B2GP-PLYP-D3(BJ)//ωB97X-D3(BJ) run on gas-phase dissociative electron attachment e⁻ + Ni(OH)(hfac) → Ni(hfac) + OH⁻, hfac: hexafluoroacetylacetonato (remark: not checked against measurements) finished: thermochemical threshold at 0 K = 1.14 eV
DFT-PBEsol run on alpha-cristobalite SiO₂ (101) surface carrying 4.9 × 10¹⁴ single silanols/cm², band of the Mo-O stretch of O bonded to Mo and Si (mixed with the Si-O stretch of O bonded to Mo and Si; one mode per cell) at the reacting site before the step O-MoCl4* + H2S → O-MoCl3(SH)* + HCl (earlier: MoCl5 binds at O-H and loses Cl as HCl), computational cell 1.6 nm² in area (remark: not checked against measurements) finished: IR intensity per cell with the field normal to the surface = 410 km/mol
PBEsol ΔSCF on r²SCAN+rVV10 geometries run on hydroxylated monoclinic HfO₂(1̄11) surface (2.3 terminal OH/nm², 2.3 bridging OH/nm²), N atom (in C8H19N2OW; bonded to C and W, and to Hf of the surface) of the adsorbed product of the step O-W(NtBu)2(NMe2)* + H2O → O-W(NtBu)2(OH)* + HNMe2 (earlier: W(NtBu)2(NMe2)2 binds at O-H and loses NMe2 as HNMe2), surface coverage 0.76 nm⁻² (remark: its lab check passed, but had no case like this; the product may have lower forms) finished: N 1s binding energy (referenced to the vacuum level of the adsorbate-free surface, calibrated to one measured line) = 402.43 eV
DFT-PBEsol run on Hf₀.₅Zr₀.₅O₂ (polar orthorhombic, No. 29) doped with Zn and W on 6.25% and 6.25% of the cation sites respectively, no applied stress, one quasirandom Hf₁₄Zr₁₄Zn₂W₂O₆₄ supercell, single-domain homogeneous reversal by way of the T phase (P4_2/nmc) (remark: the same calculation in r2SCAN+rVV10 missed its lab check; real films switch at far lower fields) finished: intrinsic coercive field from the maximum slope of the switching path, forward = 8.4 MV/cm, intrinsic coercive field from max. dE/dP along the path, backward switching = 14.7 MV/cm
PBEsol ΔSCF on r²SCAN+rVV10 geometries run on bare GaAs(110), Cl atom (bonded to B; Cl-B 1.90 Å; one of 2 alike) of intact adsorbed BCl3, coverage 0.74 per nm² (remark: not checked against measurements) finished: chemical shift ΔEb of the chlorine 2p3/2 binding energy relative to chlorine bonded to boron in BCl₃ vapour = -2.62 eV
r²SCAN-D4/SMD//B3LYP-D4 run on the aqueous cleavage of the Si-Si bond of Si(SiH3)3-SiH3 (a cluster model of silicon) by OH⁻, 3 further explicit waters, etchant at 1 mol/L, associative path (remark: this method missed its lab check) finished: Gibbs free energy of the reactant complex relative to the separated reactants at 25 °C = 33.8 kJ/mol, relative Gibbs energy of TS1 (Si-O formation, 25 °C, separated reactants taken as zero) = 54.1 kJ/mol, ΔG of the first intermediate (adduct) vs. separated reactants at 25 °C = 50.0 kJ/mol, ΔG of the second intermediate vs. separated reactants (bond broken, new group bound to the center, 25 °C) = 48.3 kJ/mol, G_rel of the 3rd TS (H transfer, T = 25 °C, zero at separated reactants) = 53.5 kJ/mol, Gibbs free energy of the product complex relative to the separated reactants at 25 °C = -45.0 kJ/mol
DFT (r2SCAN) run on W (Im3̄m), ordered Ga-for-W substitution (1 per 16 W sites), W₁₅Ga (Pm-3m), neutral cell, [100] uniaxial tension with lateral and shear stresses relaxed finished: d(W–W) (most elongated W–W bond, tensile strain ε = 12.5%) = 3.610 angstrom, d(W–W) (most elongated W–W bond, tensile strain ε = 15%) = 3.682 angstrom, d(W–W) (most elongated W–W bond, tensile strain ε = 17.5%) = 3.742 angstrom
DFT (r2SCAN) run on zinc-blende GaP (F4̄3m), complex formed by substitutional Si on the Ga site and substitutional Zn on the Ga site, charge 0, Cs symmetry, local vibrational mode: the 2nd highest of 3 finished: ²⁸Si→³⁰Si isotope shift of the harmonic frequency for the defect's Si atom = -8.1 1/cm
DD-PBE0 on HSE06 geometries run on 2H-AlN, complex formed by substitutional Mg on the Al site and substitutional Zn on the Al site, charge -1, spin 1/2, about Cs symmetry, nucleus: Mg with 4 N at 2.00 to 2.07 Å, part of the defect, 2.05 Å from the atom with the most spin (remark: the isotropic part lacks core polarization) finished: A_iso(²⁵Mg) = 3.71 MHz, axial component b of the ²⁵Mg hyperfine tensor (A∥ = A_iso + 2b) = -0.95 MHz
hybrid DFT (HSE06) run on Si_S in free-standing monolayer 1T-ZrS₂ (remark: depends on the cell's size; not checked against measurements) finished: formation energy when neutral (from diamond-structure Si and α-S) = 4.77 eV
HSE06 on r²SCAN geometries run on indium zinc oxide (amorphous, 5 In per 1 Zn), In atom (with a share of the trapped electrons; neighbours O at 2.14, 2.16, 2.17 and 2.18 Å; nearest metal In at 3.05 Å; 5.47 Å from the defect) at interstitial H (charge -1; as a hydroxyl; nearest metals In at 2.6 Å, In at 2.7 Å, In at 2.7 Å, In at 3.0 Å and In at 3.1 Å) (remark: such values missed their lab check, which had only other elements; a learned potential made the glass; it may ionize in a larger cell; metals trap two of the electrons, and in HSE06 such forms are almost never as stable as charge +1; includes a lasting rearrangement of the glass) finished: ¹¹⁵In quadrupolar coupling constant C_Q = -89 MHz, quadrupolar asymmetry parameter ηQ = 0.47
r²SCAN+rVV10 on r²SCAN geometries run on interstitial Ti in amorphous Al₂O₃, charge state q = 0, lowest-energy site per supercell, averaged over supercells (remark: not checked against measurements; a learned potential made the glass; charge or spin leaves the guest in some cells) finished: heat of solution relative to bulk Ti = 1.83 eV, formation energy with μ_Ti set to the energy of an isolated Ti atom = -3.04 eV